Formula; Symmetry; Functional; Result
Ba2Cu2Cd2S5; C2/m; DFT (r2SCAN); "quadrupole coupling size (Cu) 57.1 MHz; highest NQR line (Cu) 28.5 MHz; field gradient Vzz (Cd) -6.20 ×10²¹ V/m²; field gradient's asymmetry (Cd) 0.99"
BaNi2Ga; P6_3/mmc; DFT (r2SCAN); "quadrupole coupling size (Ni) 18.1 MHz; highest NQR line (Ni) 9.05 MHz; field gradient Vzz (Ga) 13.2 ×10²¹ V/m²; field gradient's asymmetry (Ga) 0.00; quadrupole coupling size (Ga) 54.7 MHz; highest NQR line (Ga) 27.3 MHz"
TlCuMnS3; P21/m; DFT (r2SCAN); "nearest neighbours (Cu–S) 2.28 Å; nearest neighbours (Mn–S) 2.37 Å; nearest neighbours (Tl–S) 3.18 Å"
germanium monotelluride (GeTe); P3m1; r²SCAN+rVV10; "electrons per atom (filled shells, Te 5p) 4.0; band centre from the Fermi level (filled shells, Te 5p) -3.56 eV"